At the r2SCAN+rVV10 level, ordered K0.5Li0.5I (space group Cmcm) shows a main component V_zz of the EFG tensor at K of 0.61 ×10²¹ V/m², an asymmetry parameter η of the K EFG tensor of 0.71, an absolute value of eQV_zz/h at the potassium nucleus of 0.896 MHz, a K NQR frequency ν_NQR (highest line) of 0.485 MHz, a main component V_zz of the EFG tensor at Li of -0.036 ×10²¹ V/m² and an asymmetry parameter η of the Li EFG tensor of 0.96.
According to r2SCAN+U, Li2VBr4 (space group Cmmm) has a calculated electronic band gap of 3.2 eV.